Simulation summary

Q: What does RPBE give for an O vacancy close to the interface of a HfO2/SiO2 gate stack on Si0.75Ge0.25(001) biaxially strained to match Si (2.6 Å into the amorphous SiO2 from interface 1, the upper (001) face of Si0.75Ge0.25 against SiO2, total charge 0, reaction: among the atoms of Si-Si + HF, a step that breaks F-H and forms Hf-O, O-Hf, Si-H and Si-F) (remark: one path at one site in one model; a more direct path may be much lower; not checked against measurements)?
A: The apparent activation energy relative to the separated neutral site and gas-phase HF is 1.58 eV.

Task: estimate the HSE06+D3(BJ) result for a near-interface Al-O bond in amorphous Al2O3 on 1L MoS2 (2.1 Å into the amorphous Al2O3 from interface 1, total charge 0, reaction: among the atoms of Al-O + HF, a step that breaks Al-O, Al-O, Al-O and O-H and forms Al-O, Al-O and O-H) (remark: one path at one site in one model; a more direct path may be much lower; may include a change elsewhere in the stack; not checked against measurements).
Answer: apparent activation energy relative to the separated neutral site and gas-phase HF 0.50 eV

Q: What does r²SCAN+rVV10 give for the oxygen vacancy near the interface of nitridation-treated SiO2 on the polar surfaces of 4H-SiC (2.3 Å into the amorphous SiO2 from interface 1, the Si face, (0001), of 4H-SiC against nitrided SiO2, total charge 0, reaction: among the atoms of Si-Si + HF, a step that breaks Si-Si and F-H and forms Si-H, Si-H and Si-F) (remark: one path at one site in one model; a more direct path may be much lower; not checked against measurements)?
A: The apparent activation energy relative to the separated neutral site and gas-phase HF is 1.44 eV.

Task: estimate the HSE06 result for an intact Ga–O bond close to the SiO2/polar-face GaN interface (0.0 Å into the GaN from interface 1, the Ga face, (0001), of GaN against SiO2, total charge 0, reaction: among the atoms of Ga-O + HF, a step that breaks Ga-O, Ga-F and O-H and forms Ga-F, Ga-O and O-H) (remark: one path at one site in one model; a more direct path may be much lower; not checked against measurements).
Answer: apparent activation energy relative to the separated neutral site and gas-phase HF -0.40 eV

Task: estimate the r2SCAN result for an O vacancy near the interface of SiO2 on strain-relaxed Si0.25Ge0.75(001) (0.1 Å into the Si0.25Ge0.75 from interface 1, total charge 0, reaction: Si-Si + HF → Si-F + H-Si) (remark: one path at one site in one model; an end point may not be fully relaxed; not checked against measurements).
Answer: apparent activation energy relative to the separated neutral site and gas-phase HF 1.55 eV